Calculated properties

Task: estimate the r2SCAN meta-GGA result for a (321) slab of CuAl2-type BFe₂.
Answer: surface energy σ 2.89 J/m²

Task: estimate the G₀W₀@HSE06 with spin-orbit coupling result for In₂SnTe (space group I4̄2d, No. 122).
Answer: E_inv (G0W0, negative for inverted bands) 0.15 eV, G₀W₀ margin of the topological class 0.15 eV and lasting inversion energy from one-shot GW 0.15 eV

Q: What does r²SCAN+U give for Yb2CuGe4O12 (space group P-1)?
A: The formation energy is -2.25 eV atom⁻¹.

Q: What does r²SCAN+rVV10 give for La2CoSb3 (space group P4mm)?
A: The mean atomic volume is 27.7 Å3/atom.

Q: What does DFT (PBEsol) give for CoMgPd₅V (space group P4/mmm, No. 123)?
A: The crystal density is 9.92 g/cm3, the E_hull (compound itself excluded from the hull) is 23 meV per atom and the density of states at the Fermi energy is 0.55 per eV per atom.

Task: estimate the r2SCAN meta-GGA result for C₄La₂NiPt₂Sc (space group Cmcm, No. 63).
Answer: formation energy -0.42 eV atom⁻¹

Task: estimate the r2SCAN meta-GGA result for Ba₇Ir₅Ni₅O₃₀Rb₃ (space group P3m1, No. 156) (remark: the magnetic order is undecided).
Answer: net magnetization 0.40 Bohr magnetons per atom

Task: estimate the PBEsol+DMFT at 600 K result for La₅O₁₂Ti₃ (space group P2₁/c, No. 14) (double counting: following, bands: pbesol, kelvin: 600).
Answer: share of a single magnetic ion species in the poorer gap edge's states by dynamical mean field theory (DMFT) 66 %

Task: estimate the r2SCAN meta-GGA result for a (112) slab of CuFePt₂ (space group I4/mmm, No. 139).
Answer: surface energy σ 1.86 J/m²

Task: estimate the r²SCAN+rVV10 result for IrO₇Sb₂ (space group Pnma, No. 62) (without spin polarization).
Answer: formation energy -1.32 eV atom⁻¹

Q: What does r²SCAN+DMFT at 600 K with a fixed double counting give for FeGa₂Li (space group Fm3̄m, No. 225) (double counting: fixed, bands: r2scan, kelvin: 600)?
A: The share of the density of states projected onto magnetic ions at the poorer gap edge in dynamical mean-field theory (0 if there is no gap or a wide band sets it) is 0.00 %.

Task: estimate the r²SCAN+rVV10 result for a (112) slab of cristobalite-type AsBO₄.
Answer: surface energy σ 0.94 J/m²